DFT results

Formula  Space group  Functional  Remark  Bulk over shear modulus  Longitudinal sound speed [km/s]  Transverse sound speed [km/s]  Mean sound speed [km/s]  Debye temperature [K]  Minimum lattice thermal conductivity [W/(m K)]
FeCo<sub>5</sub>  Cmmm  DFT-r2SCAN  metallic, and in good metals electrons carry most of the heat  2.61  5.91  2.98  3.34  447  1.3
Ba(SCN)Cl·H2O  Pnma  r2SCAN+rVV10  -  2.14  3.98  2.14  2.39  275  0.69